Computed values

compound	symmetry	system	method	density of states within about 0.2 eV of the Fermi energy [states/eV per atom]
Sn2ZrS4Te2	P-3m1, trigonal	-2.25% axial strain along [11-20] at fixed cross-section	BEEF-vdW	0.315